Calculated properties

Task: estimate the DFT (LDA) result for a neutral Al vacancy (site 1 of 2) in dhcp Al [P63/mmc] (48-atom cell) (remark: doubtful).
Answer: electronic density of states near the Fermi level (within about 0.4 eV) 0.423 states/eV per atom

Task: estimate the AM05 result for neutral Os on the Al site (site 5 of 7) in Al13Os4 [P-1] (34-atom cell).
Answer: electronic density of states near the Fermi level (within about 0.4 eV) 0.263 states/eV per atom